amorphous GaZnO_x (Ga/Zn = 1/2), O atom (neighbours Ga at 1.86 Å (which has 4 O), Ga at 1.88 Å (4 O), Zn at 2.02 Å (4 O); 3.78 Å from the defect) at an O vacancy (charge 0; the missing O was bonded to 1 Ga and 2 Zn; nearest metals Zn at 1.4 Å, Ga at 1.5 Å, Zn at 2.2 Å, Ga at 3.2 Å and Ga at 3.5 Å), broadening = 1 eV, energy calibrated to expt. ZnO peak
functional: LAK with a full core hole on r²SCAN geometries
remark: such values missed their lab check; a learned potential made the glass
oxygen K-edge XAS onset (0.25 Mb cross-section threshold): 532.68 eV
center of gravity of the O K-edge absorption from 528 to 548 eV: 538.65 eV
location of the 1st of 2 maxima in the O K-edge absorption cross-section: 534.2 eV
absorption peak position E_peak at the O K edge (peak 2 of 2): 545.8 eV

amorphous mixed oxide of indium, gallium and zinc in the atomic proportions 1:1:2, O atom (of a hydroxyl; neighbours Zn at 1.94 Å (which has 4 O), Zn at 2.14 Å (5 O), Zn at 2.16 Å (4 O); H at 0.967 Å; 0.97 Å from the defect) at interstitial H (charge +1; as a hydroxyl; nearest metals Zn at 2.5 Å, Zn at 2.6 Å, Zn at 2.6 Å, Zn at 2.9 Å and Zn at 3.0 Å), broadening = 1 eV, energy calibrated to expt. ZnO peak
functional: LAK with a full core hole on r²SCAN geometries
remark: such values missed their lab check; a learned potential made the glass; includes a lasting rearrangement of the glass
oxygen K-edge XAS onset (0.25 Mb cross-section threshold): 532.86 eV
center of gravity of the O K-edge absorption from 528 to 548 eV: 539.27 eV
location of the 1st of 4 maxima in the O K-edge absorption cross-section: 535.8 eV
absorption peak position E_peak at the O K edge (peak 2 of 4): 537.4 eV
oxygen K-edge NEXAFS peak position (3rd peak out of 4): 543.5 eV
photon energy of the 4th of 4 absorption maxima at the oxygen K edge: 546.2 eV

amorphous InZnO_x (In/Zn = 2/1), mean spectrum of 8 random O atoms, quenched structure 5, no defects, broadening of 1 eV, energy axis shifted so the ZnO peak matches experiment
functional: r²SCAN with a full core hole
remark: such values missed their lab check; a learned potential made the glass
oxygen K-edge XAS onset (0.25 Mb cross-section threshold): 531.41 eV
center of gravity of the O K-edge absorption from 528 to 548 eV: 538.22 eV
O K-edge absorption peak energy (single peak): 533.4 eV

amorphous InGaO_x (In/Ga = 1/5), O atom (neighbours Ga at 1.78 Å (which has 4 O), Ga at 1.86 Å (5 O); 2.41 Å from the defect) at an O vacancy (charge +2; the missing O was bonded to 3 Ga; nearest metals Ga at 1.9 Å, Ga at 2.2 Å, Ga at 2.8 Å, Ga at 3.0 Å and Ga at 3.3 Å), broadening = 1 eV, energy calibrated to expt. ZnO peak
functional: LAK with a full core hole on r²SCAN geometries
remark: such values missed their lab check; a learned potential made the glass; includes a lasting rearrangement of the glass
oxygen K-edge XAS onset (0.25 Mb cross-section threshold): 531.85 eV
center of gravity of the O K-edge absorption from 528 to 548 eV: 538.20 eV
location of the 1st of 4 maxima in the O K-edge absorption cross-section: 534.1 eV
absorption peak position E_peak at the O K edge (peak 2 of 4): 537.4 eV
oxygen K-edge NEXAFS peak position (3rd peak out of 4): 541.4 eV
photon energy of the 4th of 4 absorption maxima at the oxygen K edge: 543.7 eV

amorphous mixed oxide of indium, gallium and zinc in the atomic proportions 2:3:1, O atom (neighbours Ga at 1.82 Å (which has 4 O), In at 2.04 Å (6 O), In at 2.13 Å (5 O)), quenched structure 4, no defects, broadening of 1 eV, energy axis shifted so the ZnO peak matches experiment
functional: r²SCAN with a full core hole
remark: such values missed their lab check; a learned potential made the glass
oxygen K-edge XAS onset (0.25 Mb cross-section threshold): 531.94 eV
center of gravity of the O K-edge absorption from 528 to 548 eV: 538.64 eV
location of the 1st of 2 maxima in the O K-edge absorption cross-section: 537.1 eV
absorption peak position E_peak at the O K edge (peak 2 of 2): 543.2 eV

amorphous mixed oxide of indium, gallium and zinc in the atomic proportions 2:1:3, O atom (neighbours Zn at 2.01 Å (which has 4 O), Zn at 2.04 Å (5 O), In at 2.12 Å (5 O), In at 2.15 Å (5 O); 2.12 Å from the defect) at an O vacancy (charge +2; the missing O was bonded to 1 In, 1 Ga and 2 Zn; nearest metals Zn at 1.8 Å, In at 2.1 Å, Zn at 2.5 Å, Ga at 2.7 Å and Zn at 3.1 Å), broadening = 1 eV, energy calibrated to expt. ZnO peak
functional: r²SCAN with half a core hole
remark: such values missed their lab check; a learned potential made the glass; includes a lasting rearrangement of the glass
oxygen K-edge XAS onset (0.25 Mb cross-section threshold): 531.03 eV
center of gravity of the O K-edge absorption from 528 to 548 eV: 538.79 eV
location of the 1st of 5 maxima in the O K-edge absorption cross-section: 534.5 eV
absorption peak position E_peak at the O K edge (peak 2 of 5): 537.7 eV
oxygen K-edge NEXAFS peak position (3rd peak out of 5): 539.8 eV
photon energy of the 4th of 5 absorption maxima at the oxygen K edge: 543.3 eV

amorphous Ga₂O₃, O atom (neighbours Ga at 1.84 Å (which has 4 O), Ga at 1.85 Å (4 O), Ga at 2.11 Å (6 O); 3.77 Å from the defect) at an O vacancy (charge +2; the missing O was bonded to 3 Ga; nearest metals Ga at 1.6 Å, Ga at 2.5 Å, Ga at 2.7 Å, Ga at 3.2 Å and Ga at 3.3 Å), broadening = 1 eV, energy calibrated to expt. ZnO peak
functional: r²SCAN with half a core hole
remark: such values missed their lab check; a learned potential made the glass
oxygen K-edge XAS onset (0.25 Mb cross-section threshold): 532.20 eV
center of gravity of the O K-edge absorption from 528 to 548 eV: 539.13 eV
location of the 1st of 2 maxima in the O K-edge absorption cross-section: 537.2 eV
absorption peak position E_peak at the O K edge (peak 2 of 2): 539.2 eV

amorphous In-Zn oxide (In:Zn = 1:5), O atom (neighbours Zn at 1.94 Å (which has 4 O), Zn at 2.00 Å (4 O), Zn at 2.09 Å (5 O), In at 2.17 Å (5 O)), defect-free, quenched sample 2, 1 eV broadening, energy scale calibrated to ZnO's measured peak
functional: r²SCAN with a full core hole
remark: such values missed their lab check; a learned potential made the glass
oxygen K-edge XAS onset (0.25 Mb cross-section threshold): 531.57 eV
center of gravity of the O K-edge absorption from 528 to 548 eV: 538.72 eV
location of the 1st of 4 maxima in the O K-edge absorption cross-section: 533.1 eV
absorption peak position E_peak at the O K edge (peak 2 of 4): 537.4 eV
oxygen K-edge NEXAFS peak position (3rd peak out of 4): 541.2 eV
photon energy of the 4th of 4 absorption maxima at the oxygen K edge: 543.2 eV

amorphous InGaZnO4 of low density (5.53 g/cm³), O atom (neighbours Ga at 1.93 Å (which has 4 O), Ga at 1.96 Å (4 O), Ga at 1.97 Å (4 O), Ga at 2.13 Å (5 O); 2.21 Å from the defect) at an O vacancy (charge +2; the missing O was bonded to 2 Ga and 1 Zn; nearest metals Ga at 1.8 Å, Zn at 2.0 Å, Ga at 2.1 Å, Ga at 3.3 Å and Ga at 3.7 Å), 1 eV broadening, energy scale calibrated to ZnO's measured peak
functional: r²SCAN with half a core hole
remark: such values missed their lab check; a learned potential made the glass
oxygen K-edge XAS onset (0.25 Mb cross-section threshold): 533.23 eV
center of gravity of the O K-edge absorption from 528 to 548 eV: 539.07 eV
O K-edge absorption peak energy (single peak): 535.8 eV

amorphous mixed oxide of indium, gallium and zinc in the atomic proportions 1:4:1, O atom (neighbours Ga at 1.85 Å (which has 4 O), Ga at 1.86 Å (4 O), Ga at 1.97 Å (5 O)), quenched structure 2, no defects, broadening of 1 eV, energy axis shifted so the ZnO peak matches experiment
functional: r²SCAN with a full core hole
remark: such values missed their lab check; a learned potential made the glass
oxygen K-edge XAS onset (0.25 Mb cross-section threshold): 532.29 eV
center of gravity of the O K-edge absorption from 528 to 548 eV: 539.00 eV
location of the 1st of 3 maxima in the O K-edge absorption cross-section: 534.9 eV
absorption peak position E_peak at the O K edge (peak 2 of 3): 539.0 eV
oxygen K-edge NEXAFS peak position (3rd peak out of 3): 541.2 eV

amorphous InGaO_x (In/Ga = 1/2), O atom (neighbours Ga at 1.82 Å (which has 4 O), In at 2.21 Å (7 O), In at 2.22 Å (5 O); 2.97 Å from the defect) at an O vacancy (charge 0; the missing O was bonded to 1 In and 2 Ga; nearest metals In at 1.7 Å, Ga at 1.8 Å, Ga at 2.8 Å, Ga at 3.1 Å and In at 3.3 Å), broadening = 1 eV, energy calibrated to expt. ZnO peak
functional: r²SCAN with a full core hole
remark: such values missed their lab check; a learned potential made the glass; includes a lasting rearrangement of the glass
oxygen K-edge XAS onset (0.25 Mb cross-section threshold): 531.69 eV
center of gravity of the O K-edge absorption from 528 to 548 eV: 538.42 eV
location of the 1st of 6 maxima in the O K-edge absorption cross-section: 533.3 eV
absorption peak position E_peak at the O K edge (peak 2 of 6): 535.1 eV
oxygen K-edge NEXAFS peak position (3rd peak out of 6): 537.0 eV
photon energy of the 4th of 6 absorption maxima at the oxygen K edge: 539.5 eV

amorphous mixed oxide of indium, gallium and zinc in the atomic proportions 3:1:2, O atom (of those within 4 Å) whose 1s level changes most at an O vacancy (charge +2)
functional: r²SCAN with a full core hole
remark: such values missed their lab check; a learned potential made the glass; some sites aren't minima in HSE06; some sites include a lasting rearrangement of the glass
O K-edge onset for O bonded to 3 In (σ = 0.25 Mb, 1 eV broadening, calibrated to expt. ZnO peak, avg. of 3 sites): 530.73 eV
photon energy at which the O K-edge absorption cross-section rises to 0.25 Mb (mean of the 3 sites where the absorber is bonded to 1 In, 1 Ga and 1 Zn, 1 eV broadening, calibrated on the experimental ZnO peak): 531.85 eV
O K-edge NEXAFS centroid position (528 to 548 eV, broadened by 1 eV, energy axis calibrated on the experimental ZnO peak, mean of 29 absorbing sites): 538.39 eV
centre of gravity of the oxygen K-edge X-ray absorption from 528 to 548 eV, with 1 eV broadening and the energy scale set by the measured ZnO peak, smallest of 29 site values: 537.82 eV
centroid energy Ec of the O K-edge X-ray absorption spectrum (integration window 528–548 eV, 1 eV broadening, measured ZnO peak as energy calibrant, largest value for 29 sites): 538.94 eV
site-to-site variation (1σ) in the O K-edge XAS centroid energy across 29 sites: 0.25 eV

amorphous In-Ga-Zn oxide (In:Ga:Zn = 3:2:1), O atom (neighbours Zn at 1.93 Å (which has 4 O), Zn at 1.96 Å (5 O), Zn at 1.97 Å (4 O), In at 2.08 Å (5 O)), defect-free, quenched sample 3, 1 eV broadening, energy scale calibrated to ZnO's measured peak
functional: r²SCAN with a full core hole
remark: such values missed their lab check; a learned potential made the glass
oxygen K-edge XAS onset (0.25 Mb cross-section threshold): 532.44 eV
center of gravity of the O K-edge absorption from 528 to 548 eV: 538.68 eV
location of the 1st of 3 maxima in the O K-edge absorption cross-section: 535.8 eV
absorption peak position E_peak at the O K edge (peak 2 of 3): 539.4 eV
oxygen K-edge NEXAFS peak position (3rd peak out of 3): 546.9 eV

amorphous Ga-Zn oxide (Ga:Zn = 1:1), O atom (neighbours Ga at 1.86 Å (which has 4 O), Ga at 1.89 Å (4 O), Ga at 1.89 Å (4 O)), defect-free, quenched sample 6, 1 eV broadening, energy scale calibrated to ZnO's measured peak
functional: LAK with a full core hole on r²SCAN geometries
remark: such values missed their lab check; a learned potential made the glass
oxygen K-edge XAS onset (0.25 Mb cross-section threshold): 533.08 eV
center of gravity of the O K-edge absorption from 528 to 548 eV: 538.79 eV
location of the 1st of 2 maxima in the O K-edge absorption cross-section: 535.5 eV
absorption peak position E_peak at the O K edge (peak 2 of 2): 538.0 eV

amorphous mixed oxide of indium, gallium and zinc in the atomic proportions 1:2:1, O atom (neighbours Ga at 1.80 Å (which has 4 O), In at 2.09 Å (5 O), In at 2.25 Å (6 O)), quenched structure 7, no defects, broadening of 1 eV, energy axis shifted so the ZnO peak matches experiment
functional: LAK with a full core hole on r²SCAN geometries
remark: such values missed their lab check; a learned potential made the glass
oxygen K-edge XAS onset (0.25 Mb cross-section threshold): 531.81 eV
center of gravity of the O K-edge absorption from 528 to 548 eV: 538.03 eV
location of the 1st of 2 maxima in the O K-edge absorption cross-section: 533.2 eV
absorption peak position E_peak at the O K edge (peak 2 of 2): 536.0 eV

amorphous In-Ga oxide (In:Ga = 2:1), O atom (of a hydroxyl; neighbours In at 2.13 Å (which has 6 O), In at 2.29 Å (6 O), In at 2.31 Å (5 O); H at 0.989 Å; 0.99 Å from the defect) at interstitial H (charge +1; as a hydroxyl; nearest metals In at 2.3 Å, In at 2.6 Å, In at 2.7 Å, In at 2.7 Å and Ga at 3.0 Å), 1 eV broadening, energy scale calibrated to ZnO's measured peak
functional: LAK with a full core hole on r²SCAN geometries
remark: such values missed their lab check; a learned potential made the glass
oxygen K-edge XAS onset (0.25 Mb cross-section threshold): 533.39 eV
center of gravity of the O K-edge absorption from 528 to 548 eV: 539.68 eV
location of the 1st of 3 maxima in the O K-edge absorption cross-section: 536.5 eV
absorption peak position E_peak at the O K edge (peak 2 of 3): 539.9 eV
oxygen K-edge NEXAFS peak position (3rd peak out of 3): 546.2 eV